1. Sr2TeI2 in P-3m1, -1% biaxial strain in the (0001) plane: LDA E_strain 1.046 meV/atom, average of the two in-plane principal stresses (tension taken as positive) -0.371 GPa
2. LaInCu2O4 in P-3m1: mBEEF volume per atom 16.2 Å³/atom
3. GeSi6C in P3m1, +1% biaxial strain in the (0001) plane: r²SCAN a 3.711 Å, c-axis lattice parameter 12.27 Å, mass density 2.874 g/cc, ⟨d_NN⟩ 2.227 Å, shortest bond length from Si to its first coordination sphere 2.210 Å, maximum first-shell bond length around silicon 2.363 Å
4. AlRhF6 in R-3, -3% uniaxial strain along [1-100]: r²SCAN volume per atom 10.9 Å³/atom
5. Be4ZnCdSe6 in P1: GGA-PBEsol formation enthalpy -0.71 eV/atom
6. P2Te3 in C2/m: r²SCAN+D3(BJ) mass density 5.379 g/cc, ⟨d_NN⟩ 2.566 Å, a 14.49 Å, lattice parameter b 3.863 Å, c-axis lattice parameter 9.817 Å, conventional unit cell angle β 91.94 deg
7. Ni2AuSn2 in P3m1, at 9 GPa: MACE-MPA-0 (machine-learned potential) volume per atom 16.3 Å³/atom
8. AgSnBi in F-43m: LDA near-Fermi-level density of states (DOS, window half-width ≈ 0.2 eV) 0.345 states/eV per atom, average Fermi velocity 6.279 10⁵ m/s, arithmetic mean of the Voigt and Reuss shear moduli 7.55 GPa, Hill-averaged Young's modulus 21.88 GPa, elastic tensor component C11 95.60 GPa, elastic tensor component C12 59.20 GPa
9. FrPtH in Cmcm: optB88-vdW electron effective mass 0.38 m₀
10. B3AlP3As in Pmm2: PET-OMat-S (machine-learned potential) volume per atom 14.2 Å³/atom
11. SrYAu2Zn2 in P-3m1: r²SCAN volume per atom 22.9 Å³/atom
12. Mg3Zn3S5Se in P3m1: PET-OMAD-S (machine-learned potential) elastic tensor component C44 17.26 GPa, VRH Poisson's ratio 0.343, longitudinal sound velocity v_l (polycrystalline) 5.273 km s⁻¹, aggregate shear-wave velocity V_S 2.578 km s⁻¹, θ_D from elastic constants 310.6 K
13. Zn3PI3 in Pm: r²SCAN average distance from the P site to its 4 nearest neighbors 2.306 Å
14. Mg4Pt3AuSb4 in P-43m: r²SCAN θ_D from elastic constants 254.1 K
15. beryllium monoxide in P63/m: HSE06 (remark: doubtful: it includes the strain energy of another functional's geometry) formation enthalpy -2.81 eV/atom [experimental value: BeO (P63mc): formation enthalpy -609.4 kJ/mol (298 K)]
16. TaNbVN3 in Cm: SCAN+rVV10 (remark: doubtful: it includes the strain energy of another functional's geometry) formation enthalpy -1.37 eV/atom
17. Cs2HfCl4Br2 in C2/m, +2% biaxial strain in the (100) plane: r²SCAN maximum first-shell bond length around bromine 2.626 Å, out-of-plane strain normal to (100) -1.039 %
18. Ga2Al2P3Sb in C2: BEEF-vdW lowest q = 0 optical phonon frequency ν_opt (minus sign if imaginary) 90.00 cm^-1
19. Ca4AuCu in I422, -1% biaxial strain in the (001) plane: r²SCAN lowest q = 0 optical phonon frequency ν_opt (minus sign if imaginary) -37.22 cm^-1
20. Pd2PtSn in P4/mmm, -4.5% biaxial strain in the (001) plane: HSE06 (remark: without LO-TO splitting) top zone-centre optical mode 238 cm^-1
21. Mg2Y in P6/mmm: HISS incompressibility 41 GPa
22. Sr2CaTe3 in P-3m1: GGA-PBEsol static refractive index n(0) averaged over directions 2.541, optical anisotropy Δn (n_e − n_o) 0.004
23. Y2CuGa in Fm-3m: PET-OMAD-S (machine-learned potential) lowest q = 0 optical phonon frequency ν_opt (minus sign if imaginary) 72.86 cm^-1
24. cadmium carbodiimide in R-3m, +1% biaxial strain in the (0001) plane, other dimensions held: r²SCAN E_strain 1.483 meV/atom, average of the two in-plane principal stresses (tension taken as positive) 1.752 GPa